First-principles data

Q: What does r2SCAN+D3(BJ)+SOC give for the (010) face of InAg4Au (space group Cmmm) (12.5 Å thick layer) (remark: doubtful)?
A: The WF is 4.2 eV.

Q: What does DFT (PBEsol) give for the (001) face of Ir2Si (space group Pnma) (15.3 Å thick layer)?
A: The WF is 5.1 eV.